Computed values

crystal & case & theory & Br–Ti bond length [Å] & Br(adsorbate)-Ir(surface) bond distance [Å] & height above the topmost non-hydrogen atom of the adsorbate-free surface [Å] \\
\hline
bare Ir(111) surface & Br atom (bonded to Ti, and to Ir of the surface; one of 3 alike) of intact adsorbed TiBr4, coverage 0.98 per nm² & r2SCAN+rVV10 & 2.60 & 2.53 & 2.6 \\